DFT results

cubic NaCl(110)/orthorhombic Ag3PS4(100) heterointerface by r2SCAN+rVV10 with HSE06 band edges -> VBO (NaCl − Ag3PS4) -2.03 eV, CBO (NaCl − Ag3PS4) 2.36 eV
orthorhombic SrHfO3(010) with a cubic LiF(100) overlayer by r2SCAN+rVV10 -> work per unit area to separate the interface into two free surfaces 1.29 J m⁻², shortest interatomic distance across the interface 2.01 Å, interface dipole Δ -0.487 eV
monoclinic HfO2(10-1) with an orthorhombic Cu3Al(100) overlayer by r2SCAN+rVV10 (remark: this method failed a lab check: work of separation) -> work per unit area to separate the interface into two free surfaces 1.29 J m⁻²
cubic BaZrO3(100) with a cubic TiN(100) overlayer by r2SCAN+rVV10 -> shortest interatomic distance across the interface 2.16 Å, interface dipole Δ 0.604 eV
rhombohedral KErS2(10-14) with a rhombohedral NaInSe2(10-14) overlayer by r2SCAN+rVV10 -> work per unit area to separate the interface into two free surfaces 0.880 J m⁻², shortest interatomic distance across the interface 2.71 Å, interface dipole Δ 0.899 eV
MoSi2/In2AsP(110) interface by r2SCAN with HSE06 band edges (remark: this method failed a lab check: a barrier's change between two contacts on one III–V crystal; this method failed a lab check: a barrier's change between two nitrides or other such compounds on Si or Ge) -> electron injection barrier -0.206 eV, hole injection barrier 0.957 eV
cubic TiNiSn(100) with a cubic NaBr(100) overlayer by r2SCAN+rVV10 -> work per unit area to separate the interface into two free surfaces 0.855 J m⁻², shortest interatomic distance across the interface 2.62 Å, interface dipole Δ -1.95 eV
cubic KTaO3(100)/cubic BaSnO3(100) heterointerface by r2SCAN+rVV10 with HSE06 band edges -> VBO (KTaO3 − BaSnO3) -1.20 eV, CBO (KTaO3 − BaSnO3) -0.358 eV
cubic Pt(111) on top of tetragonal HfO2(101) by r2SCAN+rVV10 with HSE06 band edges (remark: this method failed a lab check: a barrier's change between two metals on one substrate) -> electron injection barrier 3.27 eV, hole injection barrier 3.03 eV [experiment: Pt on HfO2: Schottky barrier for electrons 3.3 eV (film, from band gap minus valence band offset, XPS), Schottky barrier for holes 2.8 eV (film, valence band top relative to Pt Fermi level, XPS)]
hexagonal InN(11-20) with a trigonal Ag2F(10-10) overlayer by r2SCAN+rVV10 (remark: this method failed a lab check: work of separation) -> work per unit area to separate the interface into two free surfaces 1.74 J m⁻²
LuIr3Ga2 (P6/mmm) by PBEsol -> rigidity modulus 96 GPa, Young's modulus 248 GPa
cubic CdF2(110) with a cubic Ta(110) overlayer, lattice match 2 by r2SCAN+rVV10 -> shortest interatomic distance across the interface 2.09 Å, interface dipole Δ 1.21 eV
Al0.625Ga0.375N/AlN heterojunction on AlN(10−10) by HSE06 + SOC -> CBO (AlN − Al0.625Ga0.375N) 0.550 eV, theoretical energy gap of Al0.625Ga0.375N 4.71 eV, theoretical energy gap of AlN 5.64 eV
monoclinic Y2SiO5(20-1) with a monoclinic Lu2SiO5(20-1) overlayer by r2SCAN+rVV10 -> work per unit area to separate the interface into two free surfaces 2.72 J m⁻², shortest interatomic distance across the interface 2.13 Å, interface dipole Δ 0.0869 eV
bilayer with MoTeS on top of PtTe2 by HSE06 with r2SCAN's spin-orbit shift (remark: unreliable, as it has next to no gap) -> theoretical energy gap of PtTe2 0.646 eV, theoretical energy gap of MoTeS 1.49 eV
Fm-3m NaF(100) on P63mc BeO(10-10), fit 2 by r2SCAN+rVV10 with HSE06 band edges -> VBO (NaF − BeO) -1.98 eV, CBO (NaF − BeO) -2.74 eV